Simulation summary

When cubic calcium metasilicate perovskite is calculated with AFQMC, the cohesion energy is 6.094 eV atom⁻¹.